When an O atom (bonded to 1 In, 1 Ga and 1 Zn; 3.53 Å from the defect) at an O vacancy (charge 0; the missing O was bonded to 1 In, 1 Ga and 1 Zn; nearest metals In at 1.4 Å, Ga at 1.4 Å, Zn at 2.6 Å, Zn at 3.4 Å and Zn at 3.5 Å) in amorphous InGaZnO4 of low density (5.24 g/cm³) is calculated with r2SCAN (remark: not checked against measurements; a learned potential made the glass; with the core hole its sign may differ), the initial-state O 1s core-level shift (CLS) from the mean O binding energy in the defect-free film is -0.10 eV and the initial-state O 1s core-level binding energy shift relative to the same atom in the defect-free structure is -0.03 eV.